When BeZnTeSe (space group Cc) is calculated with SCAN (remark: doubtful: it includes the strain energy of another functional's geometry), the energy of mixing from BeZnTe2 and BeZnSe2 in the I-42d structure is 20.18 meV/atom.